First-principles data

Q: What does r2SCAN meta-GGA give for Ag2NaO4Sb (P4_122, #91)?
A: The volume is 13.6 Å³ per atom.

Task: estimate the r2SCAN meta-GGA result for AgPt4 (R-3m, #166).
Answer: formation energy -0.01 eV per atom

Q: What does r2SCAN meta-GGA give for a neutral missing S atom (v_S) in BaNbS3 (P6_3/mmc, #194)?
A: The change of the net moment by a vacancy is 0.00 μB.

Task: estimate the r2SCAN meta-GGA result for the (100) surface of Hf5N4Y (C2/m, #12).
Answer: surface energy 1.55 J/m²

Task: estimate the r²SCAN+rVV10 result for CClF3 (Cmc2_1, #36).
Answer: calculated band gap 7.13 eV

Q: What does r2SCAN meta-GGA give for Mn4Fe8Ge3Si (C2/m)?
A: The bulk modulus is 151 GPa.

Q: What does r²SCAN+rVV10 give for orthorhombic PdSe2?
A: The net magnetic moment is 0.00 μB per atom.

Task: estimate the r²SCAN+U result for CoB2O4 (C2/c).
Answer: formation energy -2.27 eV per atom

Q: What does HSE06 hybrid DFT give for Cu24Mo3PdSe32Ti4 (I-42m, #121)?
A: The calculated band gap is 0.00 eV.

Q: What does r2SCAN meta-GGA give for AgZnInTe3 (Cm)?
A: The density is 5.77 g/cm³, the energy above competing phases is 15 meV/atom and the cohesive energy is 2.68 eV/atom.

Task: estimate the the study of a defect (r²SCAN, against HSE06's band edges) result for vanadium replacing Ge in Ba5Ge2N6 (C2/c, #15).
Answer: defect's formation energy in mid-gap, under the growth that favours it -0.18 eV and defect's formation energy in mid-gap on its cheapest site, under the growth that favours it -0.18 eV

Q: What does r2SCAN meta-GGA give for the (100) surface of Al5Se8 (F-43m, #216)?
A: The work function is 5.86 eV.

Task: estimate the r2SCAN meta-GGA result for the (100) surface of FKO10Si4Sr2 (P-1, #2) (remark: may be polar).
Answer: surface energy 1.07 J/m²

Q: What does r2SCAN meta-GGA give for O17Sc4Si5Sr (P2_1/m, #11)?
A: The density is 3.53 g/cm³, the energy above competing phases is 0 meV/atom and the cohesive energy is 6.73 eV/atom.

Q: What does RPBE give for the (0001) surface of Fe2Mn3Si3 (P6_3/mcm, #193)?
A: The adsorption energy of whole H2O in RPBE is -0.53 eV.

Task: estimate the the study of a defect (r²SCAN+rVV10, against HSE06's band edges) result for interstitial C (C_i) in AsS (Pbcn, #60).
Answer: defect's formation energy in mid-gap, under the growth that favours it 2.76 eV and interstitial's formation energy in mid-gap, from its element 2.76 eV

Q: What does the study of adsorption in HSE06+D4 (starting from r²SCAN+rVV10's structures) give for the (01-111) surface of Se4Sn3Sr (R-3m, #166) (slab: large)?
A: The adsorption energy of H by HSE06+D4 is 1.18 eV.

Task: estimate the the study of doping limits (r²SCAN, against HSE06's band edges) result for KNa2Sb (Fm-3m, #225).
Answer: n-type doping limit below the conduction-band bottom 0.40 eV and p-type doping limit above the valence-band top -0.52 eV

Task: estimate the r2SCAN meta-GGA result for the (021) surface of AgBiCl4 (C2/c, #15).
Answer: surface energy 0.13 J/m²

Q: What does HSE06 hybrid DFT give for CdCu2S2Se2Sn (C2, #5)?
A: The calculated band gap is 0.95 eV.

Q: What does r2SCAN meta-GGA give for the (100) surface of IrMn3Sc2 (C2/m, #12)?
A: The work function is 3.76 eV.

Task: estimate the r2SCAN meta-GGA result for CoInSc2 (P4/mmm, #123).
Answer: calculated band gap 0.00 eV

Q: What does the study of a defect (r²SCAN, against HSE06's band edges) give for interstitial Se (Se_i) in In4O12Sn3 (P-1, #2)?
A: The defect's formation energy in mid-gap, under the growth that favours it is 1.41 eV and the interstitial's formation energy in mid-gap, from its element is 1.41 eV.

Task: estimate the DFT (PBEsol) result for C40 Si2Ti.
Answer: shear modulus 125 GPa and Young's modulus 295 GPa
In the lab, Si2Ti (Fddd) shows a shear modulus of 115 GPa. In the lab, Si2Ti (orthorhombic, Fddd) shows a Young's modulus of 270 GPa.

Task: estimate the r2SCAN meta-GGA result for PtAg40Au15 (P1).
Answer: net magnetic moment 0.00 μB per atom

Task: estimate the a hydrogen-like model (on r²SCAN+rVV10's band mass) result for In on Cd's site in Cd3Te2Se (Cc) (remark: a hydrogen-like estimate).
Answer: defect's deepest level by HSE06, from the nearer band edge 0.01 eV and In's donor level below the conduction-band bottom, by HSE06 0.01 eV

Q: What does HSE06 hybrid DFT give for AgCd3GaS5 (P1, #1)?
A: The calculated band gap is 2.12 eV.

Task: estimate the r2SCAN meta-GGA result for Ca3GeN (Pm-3m, #221).
Answer: density 3.12 g/cm³, energy above competing phases -2 meV/atom, cohesive energy 3.85 eV/atom and states at Fermi level 0.59 per eV per atom

Task: estimate the r2SCAN meta-GGA result for rhombohedral KNbO3.
Answer: density 4.59 g/cm³, energy above competing phases -65 meV/atom and cohesive energy 5.94 eV/atom
Experiment gives KNbO3 (Amm2) a density of 4.64 g/cm³ (298 K).

Task: estimate the DFT (PBEsol) result for Ga2Y (P6/mmm, #191).
Answer: density 6.26 g/cm³, energy above competing phases -39 meV/atom and states at Fermi level 0.40 per eV per atom

Task: estimate the r2SCAN meta-GGA result for As2GdPa (P4/mmm, #123).
Answer: volume 25.0 Å³ per atom

Q: What does r²SCAN+rVV10 give for B1 CHf?
A: The formation energy is -1.12 eV per atom.
Measurements on CHf (Fm-3m) find a formation enthalpy of -219 kJ/mol (NaCl type).